Formula & Symmetry & Method & Remark & Formation energy from the elements [eV/atom] \\
\hline
Sn2S3Te & C2/m & r2SCAN+D3(BJ)-ATM+SOC & doubtful: it includes the strain energy of another functional's geometry & -0.44 \\
tetragonal ZrMoN & P4/nmm & HSE & doubtful: it includes the strain energy of another functional's geometry & -1.22 \\
Cd3Pb5Sn2Se4Te6 & C2 & HSE & doubtful: it includes the strain energy of another functional's geometry & -0.44 \\
hexagonal TaVGe & P-62m & HSE & - & -0.57 \\
ZrPtSe4 & C2/m & DFT-LDA & doubtful: it includes the strain energy of another functional's geometry & -0.83 \\
tetragonal Cd5S4Se & I-4 & PET-MAD-S 1.6 (machine-learned potential) & - & -0.81 \\
orthorhombic Cs2MgZnTl2F8 & Amm2 & GAM & - & -2.61 \\
ThTlAuS3 & Cmcm & TM & doubtful: it includes the strain energy of another functional's geometry & -1.14 \\
SrCuBiSe3 & P21/m & r2SCAN+SOC & doubtful: it includes the strain energy of another functional's geometry & -0.94 \\
CaMg2CdTeSe3 & Immm & GGA-PBEsol & - & -1.09 \\
Ba2SrCaS4 & P2/m & r²SCAN & - & -2.43 \\
tetragonal MgW4Ir5 & P4/mmm & PET-OMAD-S (machine-learned potential) & - & -0.28 \\
trigonal ZrMo2Se6 & P-31c & SG4 & doubtful: it includes the strain energy of another functional's geometry & -0.72 \\
tetragonal Zr2TiNi & P4mm & AM05 & - & -0.19 \\
orthorhombic Zr3Ti4As4 & Immm & BEEF-vdW & doubtful: it includes the strain energy of another functional's geometry & -0.86 \\
monoclinic Ti4W & P2_1/m & rev-vdW-DF2 & doubtful: it includes the strain energy of another functional's geometry & 0.05 \\
orthorhombic MgPd6Ag5 & Cmmm & r²SCAN & - & -0.19 \\
monoclinic HfZr3Ir4Ni4 & Cm & AM05 & doubtful: it includes the strain energy of another functional's geometry & -0.62 \\
Zr12C6As2PSe3 & P-62m & BEEF-vdW & doubtful: it includes the strain energy of another functional's geometry & -1.13 \\
Ta5Re6Si & Cmmm & PET-MAD-S 1.6 (machine-learned potential) & - & -0.41 \\
LiZrPtGa & F-43m & HSE & doubtful: it includes the strain energy of another functional's geometry & -1.00 \\
orthorhombic BaSn2O3 & Imma & SevenNet-0+D3(BJ) (machine-learned potential) & doubtful: it relaxed to a cell whose proportions differ from the given one's by over 8% & -1.89 \\
tetragonal Ta4AlGe & I422 & r2SCAN+D3(BJ) & - & -0.32 \\
monoclinic TiPd2Au4 & C2/m & PET-OMAD-S (machine-learned potential) & - & -0.37 \\